DFT results

formula	symmetry	case	method	remark	surface energy σ [J/m2]
TiCo3	R-3m	(0001) surface, 12.3 Å film	PET-OMat-S (machine-learned potential)	-	2.2
Sn2In4Au3(100) surface	#119	4.6 Å slab	PET-OMat-S (machine-learned potential)	-	0.4
CuSr2Ba(11-20) surface	#166	4.3 Å slab	r2SCAN	-	0.5
CsHS(101) surface	#87	6.0 Å slab	HSE06	-	0.1
AlWN2(11-20) surface	#156	4.5 Å slab	r2SCAN	-	1.9
SnPb3S4(10-10) surface	#166	3.6 Å slab	LDA	doubtful: it includes the strain energy of another functional's geometry	0.6
HfTaN	P4/nmm	(100) surface, 4.9 Å film	PBEsol	-	2.8
Nb2CaO6(010) surface	#12	5.7 Å slab	PBEsol	-	1.0